amorphous InGaZnO₄ generated with a cooling rate of 3 K/ps, Ga atom (bonded to 4 O; 3.36 Å from the defect) at an O vacancy holding two H (charge +2; as one H on metal and a hydroxyl; the missing O was bonded to 1 In, 1 Ga and 1 Zn; nearest metals In at 2.0 Å, Ga at 2.0 Å, Zn at 2.5 Å, Zn at 2.9 Å and Ga at 2.9 Å) by LAK on r2SCAN geometries (remark: such values missed their lab check; a learned potential made the glass) → NQCC C_Q for Ga-71 -10.8 MHz